formula  space group  system  theory  result  observed
Fe11Si  Cmmm  at 3 GPa  PBEsol  calculated band gap 0.00 eV  -
Se2 V5  No. 139  +3% shear deformation between [100] and [001]  HSE06+D3(BJ)  density of states within about 0.2 eV of the Fermi level 0.551 states/eV per atom  -
C1 O3 Pb1  No. 155  in the BaCO3 lattice  RS-DDH  calculated smallest direct gap 5.371 eV  unstrained C1 O3 Pb1 (Pnma): band gap = 4.4 eV
Ag1 F2 H1  No. 194  biaxially strained by +2.4% in the (0001) plane, cell otherwise fixed  MS1  electron effective mass 0.59 electron masses  -